Calculated properties

When the gas-phase reaction Nb(OiPr)5 + NH3 → Nb(NH2)(OiPr)4 + iPrOH is calculated with PBE0-D3(BJ) (remark: not checked against measurements; the saddle lies below the separated products; the barrier from the reactants' complex may be much higher), the enthalpy of activation, ΔH‡, at T = 298 K for a single step, with separated reactants as the zero of enthalpy is 10.1 kJ/mol and the entropy of activation at 298 K and 1 bar (elementary step, from separated reactants) is -182 J/(mol K).

We ran optB88-vdW//rev-vdW-DF2 on the step in which adsorbed CH<sub>2</sub>CHCH and adsorbed O react to give adsorbed CHCHCH and adsorbed OH on Rh(211) (remark: the same calculation in rev-vdW-DF2 missed its lab check) and found that its activation energy relative to the separately adsorbed reactants is 1.22 eV.

When GaAs (F-43m) (in compression along [110], other stresses relaxed) is calculated with r2SCAN, the compressive true stress σ<sub>true</sub> at 0.8% compressive strain is 0.98 GPa, the compressive true stress σ<sub>true</sub> at 2% compressive strain is 2.56 GPa, the compressive true stress σ<sub>true</sub> at 4% compressive strain is 5.42 GPa, the compressive true stress σ<sub>true</sub> at 6% compressive strain is 8.55 GPa, the compressive true stress σ<sub>true</sub> at 8% compressive strain is 12.0 GPa and the compressive true stress σ<sub>true</sub> at 10% compressive strain is 15.7 GPa.

We ran optB88-vdW//r2SCAN+rVV10 on Mo(CO)6 adsorbed on a full inhibitor layer of CF3COOH (bound by CF3COOH → C2OF3* + O* + ½ H2; 3.4 per nm²) on bare tungsten(110) (surface cell area 1.48 nm²) (remark: not checked against measurements) and found that its adsorption energy for molecular (undissociated) adsorption, negative if favourable is -0.08 eV.

When the gas-phase ion-pair formation e⁻ + PO(OMe) → P(OMe)⁺ + O⁻ + e⁻ is calculated with r2SCAN-D4//ωB97X-D3(BJ) (remark: not checked against measurements), the reaction threshold energy from thermochemistry at 0 K is 13.57 eV.

When a peroxide defect formed by hole self-trapping (charge state +2) in amorphous In-Ga-Zn-O (In:Ga:Zn = 1:3:6) is calculated with r2SCAN (remark: a learned potential made the glass; not checked against measurements, and a related check on crystals missed), the σ[ε(+2/0)] across sites at the VBM is 0.21 eV and the standard deviation among valence-band-edge sites of the +2/0 charge-state transition level referenced to the valence band maximum is 0.25 eV.

We ran transition-state theory on HSE06-D3(BJ)//r2SCAN+rVV10 on the reaction O-[C5H13O2Si]* + Hf(NMe2)4 → O-Hf(NMe2)3* + [C5H13O2Si]NMe2 (Hf(NMe2)4 = tetrakis(dimethylamido)hafnium) at a full inhibitor layer of trimethoxy(propyl)silane (bound by Si(nPr)(OMe)3 + H* → SiC5H13O2* + CH4O; 2.8 per nm²), less one molecule per cell, on a-SiO<sub>2</sub> (4.1 OH/nm²) (cell footprint 1.45 nm², gas pressure set to 10 Pa) (remark: not checked against measurements; an unconfirmed saddle; one patch of a glass that a learned potential made; the slab has a lower form; with estimated vibrations) and found that its log10 of the rate constant from the adsorbed state in s⁻¹ at 250 °C is -11.6.

We ran r2SCAN+rVV10 on SiMe3(NMe2) adsorbed on bare AlN(10-10) (coverage 1.08 per nm², reacted: split into SiC4H12N (on Al and N) and CH3 (on Al), 1 Si-C bond opened) (remark: not checked against measurements; other products may be lower) and found that its E<sub>ads</sub> for reactive adsorption from the gas phase (negative if exothermic) is -3.76 eV.

When polar orthorhombic (Pca21) HfO2 with Ca on 3.12% of the cation sites and compensating vacancies on 1.56% of the O sites ((001) film at +1% biaxial strain, one quasi-random Hf31CaO63 cell, lowest unconstrained path found for polarization reversal in 32 formula units) is calculated with r2SCAN+rVV10, the volume per cation site at the transition state is 34.10 Å^3 and the calculated energy band gap (at the transition state) is 4.07 eV.

We ran PBEsol on Pd<sub>i</sub> in m-zirconium oxide (at the global minimum of its migration energy profile) (remark: not checked against measurements) and found that its lowest principal value of the force dipole tensor at defect charge q = 0 (positive when it dilates the crystal) is 7.6 eV, its P<sub>2</sub> (q = 0), elastic dipole tensor eigenvalue with P<sub>1</sub> ≤ P<sub>2</sub> ≤ P<sub>3</sub> (positive for expansion) is 10.9 eV and its largest eigenvalue of the defect force-dipole tensor at charge 0 (positive when the defect expands the lattice) is 15.9 eV.

We ran scalar-relativistic MP2 on an isolated neutral Zr–Ta atom pair (lowest state found, E(AB) − E(A) − E(B)) (remark: not checked against measurements) and found that its pair interaction energy at an interatomic distance of 0.4 Å is 6745.3 eV, its pair interaction energy at an interatomic distance of 0.45 Å is 4740.0 eV, its pair interaction energy at an interatomic distance of 0.5 Å is 3348.6 eV, its pair interaction energy at an interatomic distance of 0.6 Å is 1747.4 eV, its pair interaction energy at an interatomic distance of 0.7 Å is 989.3 eV and its pair interaction energy at an interatomic distance of 0.8 Å is 586.5 eV.

We ran r2SCAN-D4//ωB97X-D3(BJ) on gaseous CrF⁻ (quintet, anion of: chromium monofluoride) and found that its E<sub>el</sub>(septet) − E<sub>el</sub>(quintet) is 0.00 eV.